Calculated properties

crystal  symmetry  case  theory  remark  result
protonolysis reaction AlH(CH3)2 + CH3CH(CH3)OH → Al(CH3CH(CH3)O)(CH3)2 + H2 in the gas phase  -  -  ωB97X-D3(BJ)  -  reacting Al-H bond length in reactant 1 1.59 angstrom; Mayer bond index for the Al-H bond that reacts in the first reactant 0.94; Hirshfeld stockholder charge of the first reactant's aluminum atom 0.55 e; bond distance d(H–O) (reactant 2, reacting bond) 0.96 angstrom; Mayer bond index for the H-O bond that reacts in the second reactant 0.98
a bilayer of ZrSSe (S-Zr-Se from the bottom) on PtSe2 with its upper layer shifted 5/6 of the cell's long diagonal from AbC CbA stacking  -  sites lettered from the bottom, anions in capitals, strained to a common lattice, AbC AcB is at 1/3  r²SCAN+rVV10  not checked against measurements  E_tot − E_tot(AbC AcB stacking) 33.04 meV per unit cell; interlayer spacing d (between the facing atomic planes) 3.396 angstrom; electrostatic potential step Δφ across the slab (vacuum above minus below) -155.3 mV
HfZrO4  Cmmm  Ca on Hf's site  r2SCAN  -  Bader charge on Ca for defect charge state q = -2 1.59 e
alpha-quartz GeO2  P3121  Hf on Ge's site, charge +1, spin 1/2, about C1 symmetry, nucleus: Hf with 4 O at 1.90 to 2.11 Å, part of the defect, 2.11 Å from the atom with the most spin  DD-PBE0 on HSE06 geometries  -  atomic spin population (Voronoi partitioning) -0.017 electrons
amorphous InGaZnO4 with 6.9 OH/nm²  -  band of the bend of OH bonded to Ga (the higher in wavenumber of 2 such; one mode per cell) at the reacting site before the step O-H* + WF6 → O-WF5* + HF, 1.2 nm² cell  PBEsol  such values missed their lab check in r2SCAN+rVV10; one small patch, and a learned potential made the glass  harmonic normal-mode frequency 1018 cm^-1
beta-gallia  -  Cd_{Ga}, charge +1, spin 1, on the Ga site with 6 O at a mean 2.00 Å, about Cs symmetry, nucleus: O with 2 Ga at 1.88 to 2.01 Å and 1 Cd at 2.17 Å, with the most spin, mean of 2 alike  PBEsol on HSE06 geometries  -  ¹⁷O A_iso -7.51 MHz; uniaxial hyperfine constant b of the oxygen-17 nucleus (A∥ = a + 2b) -25.3 MHz; quadrupolar coupling constant χ of oxygen-17 -5.30 MHz; atomic spin population (Voronoi partitioning) 0.328 electrons
clean Ni(111)  -  ordered monolayer of the carboxylic acid C7HF5O2 (R-COOH → RCOO* + ½ H2, R = pentafluorophenyl), 2.75 molecules per nm², 1 per cell  rev-vdW-DF2  -  mean number of adsorbate–substrate bonds 2 per molecule; mean bond length between adsorbate O and surface Ni 1.93 angstrom
gas-phase reaction Co(OAc)3 → Co(OAc)2 + OAc  -  -  CCSD(T)//PBE0-D3(BJ)  not checked against measurements; the program warned about an electronic state  ΔH_diss(298 K) of the bond 235.0 kJ mol⁻¹
Si(111)-(2×2) with adatoms and rest atoms and 2.0 HBr nm⁻² adsorbed on the initially clean surface  -  1.53 nm² cell  r²SCAN+rVV10  a rebuilt layer, which a real surface needn't reach; this method missed its lab check on level shifts  ΔE_vac vs. the unmodified surface (referenced to the potential deep in the slab) 0.21 eV
interstitial H in amorphous In-Al-Zn-O with an In:Al:Zn atomic ratio of 3:1:2  -  charge -1, as a hydroxyl whose O is bonded to Zn at 2.04 Å, In at 2.31 Å, In at 2.43 Å, with the next O 1.91 Å from H  r2SCAN  a learned potential made the glass; this method's wavenumbers just missed their lab check  ω(O-H), harmonic stretch 3578 cm^-1; d(O–H) 0.971 angstrom; QB(H) 0.55 e
OH-terminated α-cristobalite SiO2(101) bearing 4.9 single Si–OH groups per square nanometer  -  Cl atom (bonded to Al; accepting 2 H bonds from O) of intact adsorbed AlEt2Cl, coverage 0.61 per nm²  PBEsol ΔSCF on r²SCAN+rVV10 geometries  its lab check passed, but had no case like this  BE(Cl 2p3/2) relative to E_vac of the surface prior to adsorption (single-line experimental calibration) 204.61 eV
amorphous indium gallium oxide with an atomic In:Ga ratio of 3:1  -  O atom (bonded to 3 In and 1 Ga; 2.58 Å from the defect) at an O vacancy with one H 2.3 Å away (charge -1; as H on metal; the missing O was bonded to 3 In; the metals nearest to the vacant site are In at 1.3 Å, In at 2.0 Å, In at 2.5 Å, In at 3.7 Å and In at 3.8 Å)  r2SCAN  not checked against measurements; a learned potential made the glass; the structure isn't a minimum in HSE06; it may ionize in a larger cell; metals trap two of the electrons, and in HSE06 such forms are almost never as stable as charge +1; without the cell's charged background, about 0.2 eV higher per unit of positive charge; with the core hole its sign may differ  initial-state O 1s core-level shift (CLS) from the mean O binding energy in the defect-free film 0.03 eV; initial-state ΔBE(O 1s) vs. the same atom without the defect -0.14 eV
reaction NiCp(NO)* → Ni(NO)* + (Cp)* on Al/Ni-terminated NiAl(110) precovered with 6.4 CH3 per nm²  -  0.94 nm² cell  RPBE//rev-vdW-DF2  a lower path may have been missed; only an estimate, as no saddle converged; the reactant is unbound in this method, so this means little  reaction barrier measured from the adsorbed reactant 1.84 eV
reaction Zr(cyclo[CCHCHCHCH])CpCl2* → ZrCpCl2* + cyclo[CCHCHCHCH]* on Si-terminated ZrSi2(021) (axes c < a < b)  -  -  harmonic transition-state theory on optB88-vdW//rev-vdW-DF2  the same calculation in rev-vdW-DF2 missed its lab check on barriers; the saddle has no imaginary mode on a rigid slab; the barrier may be too low, as DFT didn't follow the whole path; DFT didn't follow the whole path  log10(k1/s⁻¹), forward step, T = 200 °C -1.5; log10(k1/s⁻¹), forward step, T = 300 °C 1.1; log10(k1/s⁻¹), forward step, T = 400 °C 2.9; 300 °C reverse rate constant per site at unit coverages, log10(k/s⁻¹) -2.4
Ge(001)-(2×1):H surface, apart from the reacting sites  -  reaction Si(SiH3)4(g) → Si(SiH3)3* + SiH3* (dissociative adsorption) at the two atoms of one dimer (bare Ge and bare Ge), 2.56 nm² cell  transition-state theory on rev-vdW-DF2//r²SCAN+rVV10  r2SCAN+rVV10 missed its lab check on barriers; a lower path may exist  log10(k/s⁻¹) from the adsorbed state at 300 °C 4.2; log10(k/s⁻¹) from the adsorbed state at 400 °C 5.4; log10(k/s⁻¹) from the adsorbed state at 500 °C 6.2
amorphous indium gallium oxide with an atomic In:Ga ratio of 1:1  -  O atom (bonded to 4 In; 3.83 Å from the defect) at an O vacancy (charge 0; the missing O was bonded to 3 In and 1 Ga; nearest metals In at 1.7 Å, Ga at 1.8 Å, In at 2.2 Å, In at 2.6 Å and Ga at 3.0 Å)  HSE06 on r²SCAN geometries  such values missed their lab check; a learned potential made the glass  oxygen-17 quadrupolar coupling C_Q 2.63 MHz
CHCHCHCHC on Si-terminated Mo5Si3(110)  -  -  rev-vdW-DF2  -  shortest C–Si bond length between adsorbate and surface 1.88 angstrom; shortest C–Mo bond length between adsorbate and surface 2.11 angstrom; maximum C-C bond length within the adsorbate 1.54 angstrom; longest C-H bond length in the adsorbate 1.10 angstrom
the reaction H2* → 2 H* on Mo(321) precovered with 10.8 O per nm²  -  1.11 nm² cell  harmonic transition-state theory on rev-vdW-DF2  this method missed its lab check on clean surfaces' barriers  log10(k1/s⁻¹), forward step, T = 200 °C 11.4; log10(k1/s⁻¹), forward step, T = 300 °C 11.6; log10(k1/s⁻¹), forward step, T = 400 °C 11.8; log10 of the unblocked reaction probability per gas-surface encounter at 300 °C (no blocking by the layer) -0.1
solid Mo(C6H8N)3 (C6H8N has SMILES Cc1ccc(C)[n-]1)  -  molecular crystal, space group P21/c, 8 formula units per primitive cell  r²SCAN-D4//rev-vdW-DF2  the same calculation in rev-vdW-DF2 missed its lab check on differences between like compounds  electronic sublimation energy (no vibrational corrections) 115.7 kJ mol⁻¹; heat of sublimation at 298 K (approximated as static energy − 2RT) 110.8 kJ mol⁻¹; change in D4 dispersion energy on sublimation (static, gas minus crystal) 72.8 kJ mol⁻¹
F-covered Si0.5Ge0.5(100) surface (2×1, 1 F on each dimer atom)  -  etch step (*Ge)(*Si)GeF2 + HF(g) → (*Si)GeF3 + *GeH (HF breaking the Ge-Ge back bond; once the site has reacted with 1 F2), at the Ge that starts bonded to F at 1.72, F at 1.78, Si at 2.40 and Ge at 2.43 Å, whose 2.43 Å bond breaks, 1.22 nm² cell  r²SCAN+rVV10  its k-points omit Γ, so the gap may be too wide; one random arrangement of the alloy  vacuum-aligned HOMO level of the starting slab -7.05 eV; lowest unoccupied orbital energy of the initial slab on the absolute vacuum scale -5.56 eV
pseudomorphic Al0.25Ga0.75N/GaN(0001)  -  N atom (bonded to 4 Ga at 1.94 to 1.96 Å; 3.2 Å from the defect's centre; 6.1 Å into the GaN from the interface at the N face (000-1) of GaN) at an N vacancy (charge 0; spin moment 1 μB; 6.2 Å into the GaN from the interface at the N face (000-1) of GaN) in a stack  r²SCAN ΔSCF on HSE06 geometries  atoms' shifts narrowly missed their lab check; one small model of the interface; the alloy is an ordered stand-in; the mean of any spin-split line  N 1s core-level shift relative to the mean binding energy inside defect-free GaN -0.14 eV
O vacancy near the interface of amorphous SiO2 on single-layer MoS2  -  4.1 Å into the amorphous SiO2 from interface 1, at a site bonded to 2 Si, Fermi level at the VBM of monolayer MoS2, against O2 molecules  HISS  one site in one model; not checked against measurements  formation energy (q = +1) 7.27 eV; formation energy (q = 0) 5.52 eV
oxidation of the Si-Si linkage in SiF3-SiH2SiH3 (a molecular model of silicon) in aqueous media with H2O2 as the oxidant  -  3 further explicit waters, etchant at 1 mol/L, multistep oxidation  LC-ωPBE-D3(BJ)/SMD//B3LYP-D4  this method missed its lab check  Gibbs free energy of the reactant complex relative to the separated reactants at 25 °C 30.7 kJ mol⁻¹; Gibbs free energy of the first transition state (Si-O bond formation) relative to the separated reactants at 25 °C 33.8 kJ mol⁻¹; free energy of intermediate 1 (adduct) at 25 °C with respect to the separated reactants 27.5 kJ mol⁻¹; ΔG of the second intermediate vs. separated reactants (adduct, 25 °C) 30.1 kJ mol⁻¹; ΔG of TS3 relative to separated reactants (Si–O formation, Si–Si and O–O scission, H transfer, 25 °C) 75.9 kJ mol⁻¹; Gibbs free energy of the product complex relative to the separated reactants at 25 °C -506.7 kJ mol⁻¹
bare W(100)  -  one impact of a neutral 15 eV He atom, incident along the normal, on a line that passes 1.18 Å from W at the top and 1.37 Å from W 1.5 Å below the top, slab at 0 K, depths below the host's highest atom, negative above it  r²SCAN molecular dynamics  one trajectory, not a mean  projectile depth position (t = 436.4 fs) 1.99 angstrom